Computed values

transition-state theory on rev-vdW-DF2//r²SCAN+rVV10 run on amorphous HfO2 surface with an OH density of 6.7 nm⁻², reaction O-H* + InCp → O-In* + CpH (InCp = (cyclopentadienyl)indium) at a full inhibitor layer of (dimethylamino)trimethylsilane (bound by SiMe3(NMe2) + H* → SiC3H9* + C2H7N; 2.5 per nm²), supercell area 1.19 nm², p_gas = 10 Pa (remark: not checked against measurements; one patch of a glass that a learned potential made; with estimated vibrations) finished: log10 of the site-normalized net reaction rate in s⁻¹ at 150 °C, with competing channels neglected = -6.7, log10 of the site-normalized net reaction rate in s⁻¹ at 250 °C, with competing channels neglected = -5.3, log10 of the site-normalized net reaction rate in s⁻¹ at 350 °C, with competing channels neglected = -4.4
transition-state theory on r²SCAN+rVV10 run on bare TiN(100), reaction [C6H6O3P]* + Ru(tmm)(CO)3 → [C6H6O3P]Ru(tmm)(CO)2* + CO (Ru(tmm)(CO)3 = tricarbonyl(trimethylenemethane)ruthenium) at a full inhibitor layer of phenylphosphonic acid (bound by PhPO3H2 → PC6H6O3* + ½ H2; 4.5 per nm²), 1.78 nm² cell, gas at 10 Pa (remark: not checked against measurements; from a constrained structure, not a true saddle; its electronic state is in doubt; with estimated vibrations) finished: log10 of the pre-exponential factor for the reaction from the adsorbed state in s⁻¹ at 250 °C = 11.3, log10 of the rate constant from the adsorbed state in s⁻¹ at 250 °C = -42.4
rev-vdW-DF2//r²SCAN+rVV10 run on bare W(110), reaction CH3S* + H2O → MeSH + OH* at a full inhibitor layer of methanethiol (bound by MeSH → CH3S* + ½ H2; 8.1 per nm²), 1.48 nm² cell (remark: r2SCAN+rVV10 missed its lab check on layers' densities and losses; other bonds change too; the gaseous product is hardly bound there) finished: energy change of reaction from isolated reactants to adsorbed products = 1.14 eV
transition-state theory on r²SCAN+rVV10 run on methylated amorphous SiO2 (a model of SiOCH), with 2.8 Si-CH3 and 1.4 OH per nm², carrying the product of O-H* + Ru(dmpd)2 → O-Ru(dmpd)* + Hdmpd, H2 adsorbed, supercell area 1.45 nm², p_gas = 10 Pa (remark: not checked against measurements; one patch of a glass that a learned potential made; the precursor's own reaction is doubtful; the slab may have a lower form) finished: base-10 logarithm of the equilibrium fractional coverage of the intact adsorbate at 250 °C, without reactions = -5.9